CsHgInSe3 (C2/c) by HSE06 hybrid DFT -> calculated smallest direct gap 1.87 eV
Ta2S (No. 129) by r2SCAN, from the optical spectrum -> plasma frequency ω_p of the free electrons 3.56 eV
PrNi2B2C (No. 139) by r2SCAN meta-GGA -> ΔH_f -0.47 eV/atom
Sc7O2N5 (No. 71) by r2SCAN meta-GGA -> minimum plasma energy over polarizations 4.40 eV, median-to-maximum ratio of the plasma frequencies along the three principal axes 0.96, solar-weighted absorptance of a planar surface 45 %, visible light transmittance of a film 10 nm thick 95 %, −ε_1/ε_2 at 633 nm 0.32, reflectance (633 nm) 28 %